First-principles data

Calculations on Ti2CSn MAX phase (P63/mmc) (+1% uniaxial strain along [0001]) with DFT (PBEsol) yield an electronic density of states near the Fermi level (within about 0.2 eV) of 0.465 states/eV per atom, a strain energy of 1.117 meV/atom and a uniaxial normal stress (compression negative) of 2.376 GPa. With optB86b-vdW, we obtain for YSeH (P-6m2) (uniaxial [11-20] strain of +1.6%) a computed bandgap of 1.48 eV. Calculations on CaPb2P2 (P-3m1) with DFT (r2SCAN) (remark: doubtful: the gap is so narrow that the bands may be inverted) yield a directionally averaged hole effective mass (harmonic mean) of 0.195 mₑ. As measured, MgO (Fm-3m) has a C44 of 155.8 GPa (cubic, single crystal, 298 K), a Poisson's ratio of 0.175, a longitudinal speed of sound of 9.696 km/s (rock salt, 293 K, Hill average of single-crystal constants, resonance), a transverse speed of sound of 6.01 km/s (periclase) and a Debye temperature of 946 K (periclase, single crystal). Calculations on MgO (Fm-3m) with DFT (PBEsol) yield an elastic stiffness coefficient c44 of 144.2 GPa, a ν_VRH of 0.186, a polycrystalline longitudinal sound velocity of 9.526 km/s, a transverse wave speed cT in a polycrystalline solid of 5.914 km/s and a θD from the mean sound velocity of 920.8 K.